{"compound": "hydroxylated (101) face of α-cristobalite SiO2 with 4.9 OH nm⁻² present as single silanols", "system": "band of the O-H stretch of weakly hydrogen-bonded OH bonded to Si (the higher in wavenumber of 2 such; one mode per cell) at the reacting site before the step O-H* + Ir(MeCp)(chd) → O-Ir(chd)* + MeCpH (chd = 1,3-cyclohexadiene), cell area 1.6 nm²", "method": "rev-vdW-DF2", "remark": "such values missed their lab check in r2SCAN+rVV10", "wave number (harmonic) [cm^-1]": 3623}
{"compound": "Si(100)-(2×1):H with one H bonded to each Si of every dimer", "system": "band of the bend of CH bonded to two C (the 5th highest in wavenumber of 9 such; 2 modes per cell) at the reacting site after the step Si-H* + SiPh(OMe)3 → Si-SiPh(OMe)2* + MeOH, cell area 1.2 nm²", "method": "PBEsol", "remark": "the product may have lower forms", "mean harmonic wavenumber weighted by IR intensity [cm^-1]": 967}
{"compound": "amorphous oxide of In and Zn in the atomic ratio 1:3", "system": "O atom (bonded to 4 Zn; 3.24 Å from the defect) at an O vacancy with one H 2.4 Å away (charge -1; as H on metal; the missing O was bonded to 1 In and 3 Zn; the metals nearest to the vacant site are In at 1.7 Å, Zn at 1.8 Å, Zn at 2.0 Å, Zn at 2.3 Å and In at 3.3 Å)", "method": "LAK on r2SCAN geometries", "remark": "such values missed their lab check; a learned potential made the glass; it may ionize in a larger cell; metals trap two of the electrons, and in HSE06 such forms are almost never as stable as charge +1", "¹⁷O quadrupole coupling constant (C_Q) [MHz]": 2.03}
{"compound": "surface reaction SiH2Cl_ads → SiHCl_ads + H_ads on Ti5Si3(0001), Si/Ti termination", "method": "RPBE//rev-vdW-DF2", "remark": "the program warned about an electronic state", "E_a from the adsorbed reactant [eV]": 0.51}
{"compound": "gaseous CoCl2(NHMe2)", "system": "name: dichloro(dimethylamine)cobalt", "method": "binary-encounter-Bethe (BEB) theory on G0W0 levels//ωB97X-D3(BJ)", "remark": "not checked against measurements", "maximum total electron-impact ionization cross section [Å²]": 18.1, "energy of the electron-impact ionisation cross-section maximum [eV]": 81}
{"compound": "pristine Al(111) slab", "system": "band of the Al-Cl stretch of Cl bonded to Al (one mode per cell) at the reacting site after the step MoCl4* → MoCl3* + Cl* (earlier: MoCl5 dissociates at its bond to Cl), cell area 1.1 nm²", "method": "r2SCAN+rVV10", "remark": "such values missed their lab check in r2SCAN+rVV10; the product may have lower forms", "wave number (harmonic) [cm^-1]": 520}
{"compound": "VN", "space_group": "P-6m2", "system": "Zr migration by the vacancy mechanism, on V's site, paired with a vacancy of V", "method": "r²SCAN", "remark": "a structure wasn't relaxed in its final electronic state", "Q_Bader(Zr), lowest-energy state [e]": 1.97, "μ(Zr) in the lowest-energy state [μB]": 0, "relaxation volume in the lowest-energy state [Å3]": 5.6, "d_min(Zr-N) in the lowest-energy configuration [Å]": 2.11}
{"compound": "hexagonal TaN", "space_group": "P-6m2, #187", "system": "Mn in solid solution, chemical potentials bounded by the elemental phases or spontaneous vacancy formation, competing compounds not considered", "method": "RPBE on r2SCAN geometries", "remark": "not checked against measurements", "activation energy for interstitial diffusion at equilibrium under Ta-rich conditions, referenced to the most stable site [eV]": 8.77, "activation energy for interstitial diffusion at equilibrium under N-rich conditions, referenced to the most stable site [eV]": 10.66}
{"compound": "Al diffusion along the coincidence interface of Rh(111) with β-Si3N4(0001)", "system": "matched at 25:3 surface cells, rotated by 30°, Si3N4 strained by 2% and 2%", "method": "RPBE", "remark": "the same calculation in r2SCAN missed its lab check; an idealized interface", "Al–V pair migration energy along [-101] (Rh sites) [eV]": 1.70, "Al–V pair migration energy along [1-21] (Rh sites) [eV]": 1.70, "Al interstitial/interstitialcy migration energy, [-101] direction [eV]": 1.96, "Al interstitial/interstitialcy migration energy, [1-21] direction [eV]": 1.96}
{"compound": "4H-SiC", "system": "(C_Si–Al_Si) defect complex, energetically preferred configuration in each charge state", "method": "r²SCAN", "remark": "not checked against measurements", "relaxation volume of the defect with charge -1, electron chemical potential at the VBM [Å3]": -6.1, "relaxation volume in charge state -1 with the Fermi level at the conduction band minimum [Å3]": -6.5, "linear strain dependence of the formation energy under in-plane biaxial tension on (001), defect charge -1, Fermi level pinned at the valence band edge [meV/%]": 184, "lowest slope of formation energy vs. tensile strain among defect orientations, uniaxial stress along [100], charge -1, Fermi level at the valence band maximum [meV/%]": 61, "strain coefficient of the formation energy (tension positive) for uniaxial loading along [100] with free lateral relaxation, most positive over orientations, charge -1, Fermi level at E_V [meV/%]": 82}
{"compound": "sapphire (Al2O3)", "system": "Ir_Al center, charge -3, spin 1/2, about C1 symmetry, nucleus: Al with 6 O at 1.84 to 1.97 Å, 4.44 Å from the atom with the most spin", "method": "r2SCAN on HSE06 geometries", "remark": "this charge is never the stable one", "e²qQ/h of ²⁷Al [MHz]": -2.14, "spin-up minus spin-down electron count in the atom's Voronoi cell [electrons]": 0.007}
{"compound": "pristine β-Si3N4(10-10)", "system": "etch step HF(g) → F (on 1 Si) + H (on 1 N), with the surface's N-Si parted (HF splitting its H-F bond, starting over Si and N), 1.32 nm² surface cell", "method": "r2SCAN+rVV10", "remark": "not checked against measurements", "E_ads of the reactant (negative if bound) [eV]": -0.71, "energy of the product state with respect to the non-interacting reactants [eV]": -2.75}